DFT results

Within HSE06 on r²SCAN+rVV10 geometries, the 180° DW on (100) in o-HfO2 (Pca21) (with the tetragonal pattern kept and the polar layers shifted by half a cell) (remark: not checked against measurements) is found to have a wall energy of 385.6 mJ/m².

the 180° DW on (010) in o-ZrO2 (Pca21) (with the tetragonal pattern reversed and the polar layers shifted by half a cell, strained across the polar axis by +1.5% along a and 0% along b) was studied in HSE06 on r²SCAN+rVV10 geometries (remark: not checked against measurements), where its wall energy equals 261.5 mJ/m² and its barrier for the whole wall to move one step (with oxygen staying in its cation tetrahedron) equals 493.7 mJ/m².

the 180° DW on (110) in o-Hf0.5Zr0.5O2 (Pca21) (with the tetragonal pattern kept and the polar layers shifted by half a cell, cations ordered in planes that alternate along b) was studied in HSE06 on r²SCAN+rVV10 geometries (remark: not checked against measurements; the cell's two walls differ), where its wall energy equals 339.7 mJ/m² and its barrier for the whole wall to move one step (with oxygen staying in its cation tetrahedron) equals 22.4 mJ/m².